α-alumina (space group R-3c, #167), nitrogen dopant on an oxygen site adjacent to a gallium dopant on an aluminum site, charge +2, spin 1/2, about C1 symmetry, nucleus: O with 4 Al at 1.84 to 2.01 Å, 2.41 Å from the atom with the most spin / r²SCAN on HSE06 geometries (remark: in a test radical the isotropic part was over 25% off the all-electron value) / ¹⁷O Fermi contact term -18.0 MHz / anisotropic part b of the ¹⁷O hyperfine interaction (A∥ = a_iso + 2b) -15.4 MHz
monoclinic zirconia (space group P21/c, #14), gallium dopant on a zirconium site, charge 0, spin 1/2, about C1 symmetry, nucleus: O with 1 Ga at 1.91 Å and 2 Zr at 2.03 to 2.15 Å, 2.74 Å from the atom with the most spin / HSE06 (remark: a lower, rearranged state exists) / ¹⁷O Fermi contact term -3.51 MHz / anisotropic part b of the ¹⁷O hyperfine interaction (A∥ = a_iso + 2b) -3.57 MHz / ¹⁷O CQ -2.34 MHz / η_EFG 0.21 / spin density integrated over the atom's Voronoi cell 0.018 electrons / atomic s spin population ρs (PAW sphere) 0.001 electrons
cubic yttrium oxide (space group Ia-3, #206), zirconium dopant on an yttrium site adjacent to a germanium dopant on an yttrium site, charge +1, spin 1/2, on the Y site with 6 O at a mean 2.28 Å and the Y site with 6 O at a mean 2.28 Å, about C1 symmetry, nucleus: O with 3 Y at 2.23 to 2.26 Å and 1 Ge at 2.46 Å, 2.46 Å from the atom with the most spin / DD-PBE0 on HSE06 geometries (remark: this charge is never the stable one) / ¹⁷O Fermi contact term -51.6 MHz / anisotropic part b of the ¹⁷O hyperfine interaction (A∥ = a_iso + 2b) -14.3 MHz / ¹⁷O CQ -1.46 MHz / spin density integrated over the atom's Voronoi cell 0.096 electrons
baddeleyite-type hafnium oxide, mercury dopant on a hafnium site, charge -1, spin 1/2, about C1 symmetry, nucleus: O with 2 Hf at 2.06 to 2.08 Å and 1 Hg at 2.21 Å, with the most spin / r²SCAN on HSE06 geometries (remark: in a test radical the isotropic part was over 25% off the all-electron value) / ¹⁷O Fermi contact term -62.9 MHz / anisotropic part b of the ¹⁷O hyperfine interaction (A∥ = a_iso + 2b) -50.8 MHz
β-gallium oxide, titanium dopant on a gallium site adjacent to a lithium dopant on a gallium site, charge 0, spin 1/2, on the Ga site with 4 O at a mean 1.84 Å and the Ga site with 6 O at a mean 2.00 Å, about C1 symmetry, nucleus: O with 3 Ga at 1.85 to 2.00 Å, 2.51 Å from the atom with the most spin / PBEsol on HSE06 geometries / ¹⁷O Fermi contact term -23.2 MHz / anisotropic part b of the ¹⁷O hyperfine interaction (A∥ = a_iso + 2b) -29.9 MHz / ¹⁷O CQ 2.48 MHz / spin density integrated over the atom's Voronoi cell 0.185 electrons
HfZrO4 (HZO) (space group Pc, #7), nitrogen dopant on an oxygen site adjacent to an aluminum dopant on a zirconium site, polar orthorhombic phase, Hf and Zr in alternate (001) planes, charge -1, spin 1/2, on the O site with 1 Hf and 2 Zr at a mean 2.11 Å, about C1 symmetry, nucleus: O with 2 Hf at 2.05 to 2.12 Å and 1 Zr at 2.16 Å, 2.88 Å from the atom with the most spin / DD-PBE0 on HSE06 geometries / ¹⁷O Fermi contact term -7.43 MHz / anisotropic part b of the ¹⁷O hyperfine interaction (A∥ = a_iso + 2b) -3.37 MHz / ¹⁷O CQ 1.82 MHz / spin density integrated over the atom's Voronoi cell 0.019 electrons
rocksalt magnesium oxide, vacant magnesium site adjacent to a lithium dopant on a magnesium site, charge 0, spin 1/2, about C2v symmetry, nucleus: O with 1 O at 1.33 Å, 1 Li at 2.07 Å and 2 Mg at 2.32 Å, with the most spin, mean of 2 alike / HSE06 / ¹⁷O Fermi contact term -46.2 MHz / anisotropic part b of the ¹⁷O hyperfine interaction (A∥ = a_iso + 2b) -83.4 MHz / spin density integrated over the atom's Voronoi cell 0.471 electrons / atomic s spin population ρs (PAW sphere) 0.009 electrons / Np↑ − Np↓ in the atom's PAW sphere 0.389 electrons
wurtzite ZnO (space group P63mc), Pb on Zn's site, charge +1, spin 1/2, about C3v symmetry, nucleus: O with 3 Zn at 2.00 to 2.01 Å and 1 Pb at 2.19 Å, 2.19 Å from the atom with the most spin, mean of 4 alike / HSE06 / ¹⁷O Fermi contact term -87.0 MHz / anisotropic part b of the ¹⁷O hyperfine interaction (A∥ = a_iso + 2b) -27.7 MHz / ¹⁷O CQ -2.06 MHz / η_EFG 0.09 / spin density integrated over the atom's Voronoi cell 0.164 electrons / atomic s spin population ρs (PAW sphere) 0.011 electrons
zircon-type ZrSiO4, vacant zirconium site adjacent to a phosphorus dopant on a silicon site, charge 0, spin 1/2, about C1 symmetry, nucleus: O with 1 Si at 1.70 Å and 1 Zr at 2.38 Å, with the most spin / PBEsol on HSE06 geometries (remark: this charge is never the stable one) / ¹⁷O Fermi contact term -18.1 MHz / anisotropic part b of the ¹⁷O hyperfine interaction (A∥ = a_iso + 2b) -93.9 MHz / ¹⁷O CQ -9.82 MHz / spin density integrated over the atom's Voronoi cell 0.646 electrons
low quartz (silica), lithium at an interstitial site adjacent to a nitrogen dopant on an oxygen site, charge +1, spin 1/2, about C1 symmetry, nucleus: O with 2 Si at 1.59 to 1.62 Å, 2.75 Å from the atom with the most spin / HSE06 / ¹⁷O Fermi contact term -0.95 MHz / anisotropic part b of the ¹⁷O hyperfine interaction (A∥ = a_iso + 2b) -5.06 MHz / ¹⁷O CQ -5.22 MHz / η_EFG 0.34 / spin density integrated over the atom's Voronoi cell 0.025 electrons / Np↑ − Np↓ in the atom's PAW sphere 0.023 electrons